Mo2O2Br3Cl5 in No. 1; r²SCAN+rVV10 (remark: doubtful); hole mass (harmonic mean over directions) 1.706 m_e
AgCuZn2 in I-4m2, (100) surface, 3.7 Å film; r²SCAN; mean distance to the nearest neighbour 2.551 Å; distance between the film's outermost nuclei 2.272 Å; shortest distance between two atoms 2.453 Å
HfTiC2 in No. 129, neutral C interstitial (C_i), supercell size: 32 atoms, reference: pure elements; OFR2 (remark: doubtful: it includes the strain energy of another functional's geometry); defect formation energy 3.02 eV
HfVS2Se2, neutral Hf vacancy in a sheet, 36-atom cell, from the pure elements; r²SCAN (remark: doubtful: it includes the strain energy of another functional's geometry); defect formation energy 6.60 eV
BaBr2F8 in I-4, neutral Ba vacancy (12-fold site), 44-atom cell; r²SCAN; net spin moment of the cell 2 μB; largest spin moment on one atom 0.108 μB
Mn2Rh6B in No. 225, neutral interstitial H atom (H_i), supercell size: 36 atoms, reference: pure elements; GGA-PBEsol; defect formation energy -0.24 eV
NbVSb4 in No. 8, (010) slab, 5.4 Å thick; HSE; work function 4.38 eV
CsAuSe2S in No. 15; r²SCAN; mean electron mass 0.50 m_e